Computed values

Formula, Symmetry, System, Theory, Remark, Result
short-circuited Mo(110)/Hf₀.₅Zr₀.₅O₂(001)/Mo(110) capacitor with a polar Pca2_1 film, -, "tFE = 6 cation layers, cation-ordered, Mo (bcc) strained to the FE, abrupt interfaces, single domain, P referenced to Fm-3m fluorite", TASK on r2SCAN+rVV10 geometries, the same calculation in HSE06 missed its lab check; the film is so thin that its interfaces distort its middle, electron barrier (interface that the polarization points away from) 1.87 eV; electron barrier (interface that the polarization points toward) 1.72 eV; hole barrier (interface that the polarization points away from) 3.49 eV; hole barrier (interface that the polarization points toward) 3.64 eV
isolated system of one neutral silicon atom and one neutral cesium atom, -, "lowest-energy electronic solution found, classical scattering integral over the repulsive part of the pair potential, energy as ECM", scalar-relativistic MP2, not checked against measurements, momentum-transfer cross section (at 100 eV) 4.74 Å²; momentum-transfer cross section (at 300 eV) 2.66 Å²
clean Ru(0001), -, "bis(cyclopentadienyl)ruthenium adsorbed on a full inhibitor layer of butylphosphonic acid (bound by BuPO3H2 → PC4H10O3* + ½ H2; 5.7 per nm²), surface cell area 1.57 nm²", r2SCAN+rVV10, not checked against measurements; the reference layer relaxed to a lower form, molecular adsorption energy (negative if bound) -0.56 eV
tungstenite (tungsten disulfide), "P6₃/mmc, #194", "Ru interstitial, using elemental reference phases for the atomic chemical potentials", rev-vdW-DF2 with HSE06 band edges, a lower state may be missing; not checked against measurements, formation energy with Fermi level in mid gap 3.37 eV; most stable charge with Fermi level in mid gap -1 e
periodic (001) heterostructure of rutile-structured TiO₂ and SiO₂, -, "alternating 3 and 3 cation planes, zero stress, space group Amm2, ideal rutile axes with a ≤ b", PBEsol, the same calculation in PBEsol on the r2SCAN+rVV10 structure missed its lab check, optical permittivity along a 5.37; optical permittivity along b 5.37; optical permittivity along c 5.89
4H-silicon carbide, "P6₃mc, #186", "Ru interstitial, lowest formation energy configuration for each q", DD-r2SCAN, not checked against measurements, transition level above valence band (+1/-1) 2.34 eV; pressure coefficient of the transition level's height above the valence band (+1/-1) 16 meV/GPa; pressure coefficient of the transition level's depth below the conduction band (+1/-1) -13 meV/GPa
fluorinated (1̄11) facet of m-ZrO₂ carrying 18.0 F per square nanometre, -, "reaction Zr(CH3)* + 3 F* → Zr vacancy + ZrF3(CH3)(g) at a top Zr atom (originally bonded to already come out onto the surface, 6.4 Å from its site, and has 6 F), rebuilt surface, 1.33 nm² simulation cell", HSE06-D3(BJ)//r2SCAN+rVV10, "not checked against measurements; includes a rearrangement of the surface; the surface has many rebuilt forms, and lower ones may exist; the surface is metastable, as it has a lower form", desorption energy of the etch product 2.20 eV
the reaction RuO2* → RuO* + O* on Ru/Si-terminated CsCl-type RuSi(110), -, -, rev-vdW-DF2, this method puts whole depositions too far uphill; the surface itself rearranges, reaction energy (each species adsorbed separately) 0.57 eV
the reaction N2* → 2 N* on Rh(111) precovered with 4.0 NH per nm², -, 1.01 nm² cell, optB88-vdW//rev-vdW-DF2, not checked against measurements, reaction energy (each species adsorbed separately) -0.03 eV
"bare buckled-dimer Ge(100), p(2×2) cell, following hydrogen adsorption to 6.3 × 10¹⁴ cm⁻²", -, 1.28 nm² supercell, r2SCAN+rVV10, from a provisional projection, mean H-Ge ICOHP (added H bonded to 1 Ge) -6.06 eV; mean H-Ge bond order ICOBI (added H bonded to 1 Ge) 0.93
N₂ on the Si-terminated (110) surface of Mo₅Si₃, -, -, detailed balance with unit sticking on rev-vdW-DF2, this method missed its lab check on binding energies, log10 of the desorption rate constant in s⁻¹ (200 °C) 10.9; log10 of the desorption rate constant in s⁻¹ (300 °C) 11.7; log10 of the desorption rate constant in s⁻¹ (400 °C) 12.2
"disordered RuO₂ layer on Ru(0001), with 3.8 OH per nm² (a model of ruthenium's native oxide)", -, "reaction O-H* + WF6 → O-WF5* + HF, 1.57 nm² slab cell, gas phase at 10 Pa", transition-state theory on optB88-vdW//r2SCAN+rVV10, r2SCAN+rVV10 missed its lab check on sticking probabilities; a lower path may exist; its electronic state is in doubt; one patch of a glass that a learned potential made; other bonds change too; with estimated vibrations, log10 of the reverse rate constant in s⁻¹ (250 °C) 11.8